Crystal, Space group, Method, Result
Hf1 Te2, #186, r2SCAN+D3(BJ), lattice parameter a 3.970 angstrom; unit-cell edge length c 13.73 angstrom; volumetric mass density 7.686 g/cm^3; mean nearest-neighbour distance 2.878 angstrom; shortest bond length from Hf to its first coordination sphere 2.876 angstrom; maximum first-shell bond length around hafnium 2.881 angstrom
Fe2 Ni2 Pt3, #160, MACE-MPA-0 (machine-learned potential), lowest optical phonon frequency at Γ (imaginary shown as negative) 37.10 cm-1